Calculated properties

Ge$_{2}$BiSbTe$_{5}$ (space group #8); PET-OMat-S (machine-learned potential); energy of mixing from Ge2Sb2Te5 and Ge2Bi2Te5 in the Cm structure 1.059 meV/atom
Ge$_{4}$BiSb$_{3}$Te$_{10}$ (space group #6); optB88-vdW (remark: doubtful: it includes the strain energy of another functional's geometry); energy of mixing from Ge2Sb2Te5 and Ge2Bi2Te5 in the Cm structure 1.396 meV/atom